According to HSE06 with spin–orbit coupling, half-Heusler yttrium palladium bismuthide [F$\bar{4}$3m, #216] has an intrinsic thermopower at 300 K with a scattering rate proportional to the density of states of 219 uV/K, an intrinsic thermopower at 600 K with a scattering rate proportional to the density of states of 138 uV/K and an intrinsic thermopower at 900 K with a scattering rate proportional to the density of states of 109 uV/K.

At the PBEsol with spin–orbit coupling level, HfAg [P4/nmm, #129] shows an energy below which phonons contribute half of the electrical resistivity at 77 K of 11 meV.

According to HSE06 with spin–orbit coupling, holes in MoSeS [P-6m2] has a S at carrier concentration 1e+18 cm⁻³ and T = 600 K of 618 uV/K, a S at carrier concentration 1e+19 cm⁻³ and T = 600 K of 421 uV/K, a S at carrier concentration 1e+20 cm⁻³ and T = 600 K of 227 uV/K and a S at carrier concentration 1e+21 cm⁻³ and T = 600 K of 78 uV/K.

According to r2SCAN+rVV10 and r2SCAN, beta-tellurium dioxide has an average LO phonon energy of 57 meV.